Calculated properties

According to HSE06, RbBaNbSe4 [P21/m] has a calculated least direct gap of 2.57 eV and a calculated band gap with spin-orbit coupling of 2.50 eV.
According to HSE06, SrLi₄Br₆ [Cmcm] has a calculated least direct gap of 5.78 eV, a calculated band gap with spin-orbit coupling of 5.49 eV and a calculated least direct gap with spin-orbit coupling of 5.69 eV.